First-principles data

Formula & Case & Functional & Remark & Quadrupole coupling C_Q of ⁶⁷Zn [MHz] \\
\hline
amorphous InGaZnO$_{4}$ & Zn atom (bonded to 4 O at 1.87 to 2.13 Å), defect-free, quenched sample 8 & r2SCAN with semicore states & such values missed their lab check; a learned potential made the glass & 29.9 \\
a-InZnO (In:Zn = 1:2) & Zn atom (bonded to 4 O; 3.70 Å from the defect) at an O vacancy holding one H (charge +1; as H on metal; the missing O was bonded to 3 In and 1 Zn; nearest metals Zn at 2.1 Å, In at 2.1 Å, In at 2.6 Å, In at 3.1 Å and In at 3.2 Å) & LAK on r2SCAN geometries & such values missed their lab check; a learned potential made the glass & 25.5 \\
amorphous In-Ga-Zn oxide (In:Ga:Zn = 1:1:4) & Zn atom (bonded to 4 O; 3.62 Å from the defect) at an O vacancy holding one H (charge +1; as H on metal; the missing O was bonded to 4 Zn; nearest metals Zn at 2.0 Å, Zn at 2.0 Å, Zn at 2.0 Å, Zn at 3.0 Å and Zn at 3.4 Å) & LAK on r2SCAN geometries & such values missed their lab check; a learned potential made the glass & -18.1 \\
amorphous In-Ga-Zn oxide (In:Ga:Zn = 5:1:3) & Zn atom (bonded to 4 O at 1.93 to 2.06 Å), defect-free, quenched sample 4 & LAK on r2SCAN geometries & such values missed their lab check; a learned potential made the glass & -24.1 \\